Computed values

Crystal  Space group  System  Functional  Remark  Result
wurtzite ZnO with Na on 16.7% of the cation sites and Y on 16.7% of the cation sites  -  stress-free, one quasi-random Zn32Na8Y8O48 cell  r²SCAN+rVV10  -  mean Bader charge of Zn 1.26 e; mean Bader charge of Na 0.85 e; mean Bader charge of Y 2.16 e; mean Bader charge of O -1.34 e
3C-SiC  F$\bar{4}$3m  vanadium at the C position, charge state +1, 2 unpaired electrons, off-site V resembling a vacancy-interstitial pair, free-carrier scattering neglected, defect concentration 1 × 10²⁰ cm⁻³  r²SCAN + T-matrix and Boltzmann transport  this method missed its lab check on dopants that give free carriers; the defect's scattering is probably a little low; leaves out scattering by the defect's spin or reorientation  mean phonon-defect scattering rate (2 THz) 1.2 ns⁻¹; mean phonon-defect scattering rate (3 THz) 18 ns⁻¹; mean phonon-defect scattering rate (4 THz) 280 ns⁻¹; mean phonon-defect scattering rate (6 THz) 150 ns⁻¹; mean phonon-defect scattering rate (8 THz) 230 ns⁻¹; mean phonon-defect scattering rate (12 THz) 170 ns⁻¹
zincblende GaAs  F$\bar{4}$3m  W at the Ga position (WGa), charge 0, 1 unpaired e⁻, defect conc. 1E20/cm³  r²SCAN + T-matrix and Boltzmann transport  this method missed its lab check; leaves out scattering by the defect's spin or reorientation; rough, as the forces aren't linear in the displacement; the force constants are rough; sensitive to a small gap between the defect's levels  mean phonon-defect scattering rate (0.5 THz) 0.068 ns⁻¹; mean phonon-defect scattering rate (1 THz) 1.1 ns⁻¹; mean phonon-defect scattering rate (1.5 THz) 11 ns⁻¹; mean phonon-defect scattering rate (2 THz) 65 ns⁻¹; mean phonon-defect scattering rate (3 THz) 43 ns⁻¹; mean phonon-defect scattering rate (4 THz) 13 ns⁻¹
NiF$_{2}$ in its bulk form  P42/mnm  etch reaction NiF2(s) + 2 CH3OH(g) → Ni(OCH3)2(g) + 2 HF(g)  HSE06-D3(BJ)//r²SCAN+rVV10  only r2SCAN+rVV10 has a lab check's verdict  overall reaction energy per atom removed 3.60 eV